| compound | theory | shortest bond from adsorbate C to surface Mo [Å] | shortest bond from adsorbate O to surface Mo [Å] | longest C-C bond length within the adsorbate [Å] | C-H bond length within the adsorbate [Å] | C-O bond length within the adsorbate [Å] |
|---|---|---|---|---|---|---|
| CCHC(O)CHCC adsorbed on Mo(110) | rev-vdW-DF2 | 2.03 | 2.08 | 1.46 | 1.09 | 1.38 |